{"compound": "Mg2AlBiO6", "space_group": "R3", "method": "r²SCAN", "average volume per atom [Å³/atom]": 10.7}
{"compound": "Tl₂SCl₄IBr", "space_group": "I4mm", "method": "PBEsol", "calculated energy gap [eV]": 1.09}
{"compound": "Cu₂CdSiSSe₃", "space_group": "Cm", "method": "LDA", "average volume per atom [Å³/atom]": 20.7}
{"compound": "ordered Mg₀.₂₅Cd₀.₇₅B₂", "space_group": "P6/mmm", "method": "r²SCAN", "crystal density [g/cm³]": 5.804, "⟨dNN⟩ [Å]": 2.073, "lattice parameter a [Å]": 6.253, "c-axis lattice parameter [Å]": 3.785, "average distance from Mg to its 12 nearest neighbors [Å]": 2.611, "average distance from Cd to its 12 nearest neighbors [Å]": 2.617}
{"compound": "ZrRuRh₂B", "space_group": "P4/mmm", "method": "MACE-MPA-0 (machine-learned potential)", "average volume per atom [Å³/atom]": 14.1}
{"compound": "KNbO3", "space_group": "Amm2", "method": "HSE06", "calculated energy gap [eV]": 3.43}
{"compound": "cubic Sr2Si", "space_group": "Fm-3m", "system": "+1.6% biaxial strain in the (001) plane, other dimensions held", "method": "HSEsol", "calculated smallest direct gap [eV]": 0.727}
{"compound": "ZnGeS₃", "space_group": "R3̄", "method": "GW (G0W0 from r²SCAN)", "calculated energy gap [eV]": 2.17}
{"compound": "CdIn2GeSbAs3", "space_group": "Cm", "system": "-1.5% uniaxial strain along [010]", "method": "SevenNet-l3i5 (machine-learned potential)", "remark": "without LO-TO splitting", "ω_max(Γ) [cm⁻¹]": 220}
{"compound": "Ti3Nb3Ir2", "space_group": "Pmm2", "method": "OFR2", "density of states within about 0.2 eV of the Fermi energy [states/eV per atom]": 0.886}
{"compound": "MoPt", "space_group": "Pmma", "system": "shear strain of +1.2% between the [010] and [001] directions", "method": "r²SCAN", "density of states within about 0.2 eV of the Fermi energy [states/eV per atom]": 0.659, "⟨vF⟩ [10⁵ m/s]": 4.001, "energy difference ΔE with respect to the unstrained lattice [meV/atom]": 0.931, "shear stress [GPa]": 1.613}
{"compound": "Ba₂MgCdZn₂Se₆", "space_group": "C2/m", "method": "HSE06", "calculated energy gap [eV]": 2.87}
{"compound": "Mg2GeO4", "space_group": "Fd-3m", "system": "+2% biaxial strain in the (001) plane", "measured": "Mg2GeO4 (spinel, Fd-3m): optical gap 5.1 eV (film, spectroscopic ellipsometry)", "method": "DD-r²SCANH", "calculated energy gap [eV]": 6.83}
{"compound": "Ag₂HgZrS₂TeSe", "space_group": "P1", "method": "HSE06", "ΔEf [eV per atom]": -0.62}
{"compound": "InGaB2N4", "space_group": "Amm2", "method": "r²SCAN", "directional harmonic mean hole mass ⟨1/mh*⟩⁻¹ [mₑ]": 0.515}
{"compound": "LaZr₂Ni", "space_group": "P4/mmm", "method": "r²SCAN", "ΔEf [eV per atom]": -0.03}
{"compound": "ScNi₂Ga₂", "space_group": "I4/mmm", "method": "LDA", "density of states within about 0.2 eV of the Fermi energy [states/eV per atom]": 0.684}
{"compound": "Mg₂Cu₆B", "space_group": "Fm3̄m", "method": "r²SCAN", "crystal density [g/cm³]": 6.519, "⟨dNN⟩ [Å]": 2.164, "lattice parameter a [Å]": 7.658, "avg. 1NN shell distance (Cu site) [Å]": 2.008}
{"compound": "Ca5Au2O8", "space_group": "I4/mmm", "method": "MACE-MPA-0 (machine-learned potential)", "average volume per atom [Å³/atom]": 13.6}
{"compound": "AlGa3P2N2", "space_group": "I4/mmm", "method": "r²SCAN", "ΔEf [eV per atom]": 0.18}
{"compound": "NbCu3", "space_group": "I4/mmm", "method": "optB88-vdW", "density of states within about 0.2 eV of the Fermi energy [states/eV per atom]": 0.379, "⟨vF⟩ [10⁵ m/s]": 4.011}
{"compound": "ordered Na₀.₇₅Li₁.₂₅S", "space_group": "Pm", "method": "HSE06", "average distance from Li to its 3 nearest neighbors [Å]": 2.487, "average distance from Na to its 3 nearest neighbors [Å]": 2.754}
{"compound": "K₂GaH₅", "space_group": "P4/mmm", "method": "BLYP", "remark": "doubtful: it includes the strain energy of another functional's geometry", "ΔEf [eV per atom]": -0.10}
{"compound": "SrGe₂Te₃", "space_group": "P3̄m1", "method": "r²SCAN", "frequency of the lowest Γ-point optical mode (negative values denote imaginary frequencies) [cm⁻¹]": -64.65}
{"compound": "Cs3TeO4F", "space_group": "P-43m", "method": "PBEsol", "ΔEf [eV per atom]": -1.70}
{"compound": "BaNi₂Ga₂", "space_group": "I4/mmm", "method": "LDA", "remark": "doubtful: it includes the strain energy of another functional's geometry", "ΔEf [eV per atom]": -0.25}
{"compound": "MgCdSi₂S₆", "space_group": "R3", "method": "r²SCAN", "crystal density [g/cm³]": 3.469, "⟨dNN⟩ [Å]": 2.354, "lattice parameter a [Å]": 6.070, "c-axis lattice parameter [Å]": 17.34, "average distance from Mg to its 6 nearest neighbors [Å]": 2.616, "average distance from Cd to its 6 nearest neighbors [Å]": 2.715}
{"compound": "NaBC", "space_group": "P6₃/mmc", "method": "PBEsol", "frequency of the lowest Γ-point optical mode (negative values denote imaginary frequencies) [cm⁻¹]": 155.1}
{"compound": "RbSrH2F", "space_group": "P4/mmm", "method": "r²SCAN+D3(BJ)", "ΔEf [eV per atom]": -1.53}
{"compound": "YCu₄Al", "space_group": "F4̄3m", "method": "PET-MAD-S 1.6 (machine-learned potential)", "polycrystalline P-wave velocity [km s⁻¹]": 4.816, "polycrystalline shear wave velocity [km s⁻¹]": 2.525, "θD from elastic constants [K]": 343.5}
{"compound": "GeSi6C", "space_group": "R3m", "method": "LDA", "density of states within about 0.2 eV of the Fermi energy [states/eV per atom]": 0.056}
{"compound": "LiCd2AlSe4", "space_group": "I-4", "system": "at 4 GPa", "method": "SevenNet-l3i5 (machine-learned potential)", "average volume per atom [Å³/atom]": 24.4}